First-principles data

Formula	System	Theory	Remark	Result
OH-terminated α-cristobalite SiO2(101) bearing 4.9 single Si–OH groups per square nanometer	C atom (in C4H11N2, which has no bond to the surface; bonded to 2 N and C) of reacted N,N'-dimethylacetamidine (turned into C4H11N2 (with H from the slab, with no bond to the surface)), coverage 0.61 × 10¹⁴ cm⁻²	PBEsol ΔSCF on r2SCAN+rVV10 geometries	not checked against measurements; other products may be lower; less sure, as electrons probably drifted into a level that the hole pulls down	core-level C 1s binding-energy shift (relative to C bonded to 2 N and C in gaseous HMe-amd) 1.61 eV
amorphous Al2O3 with 7.2 OH per nm²	C atom (in a molecule with no bond to the surface; bonded to H, C and S; one of 2 alike) of intact adsorbed thiophene, coverage 0.90 per nm²	r2SCAN ΔSCF on r2SCAN+rVV10 geometries	not checked against measurements; one small patch, and a learned potential made the glass; the surface is metastable, as it has a lower form; a bond of the surface opens	core-level C 1s binding-energy shift (relative to C bonded to H, C and S in gaseous thiophene) -0.84 eV; initial-state part of the C 1s shift (relative to C bonded to H, C and S in gaseous thiophene) 0.05 eV; final-state (screening) part of the C 1s shift (relative to C bonded to H, C and S in gaseous thiophene) -0.89 eV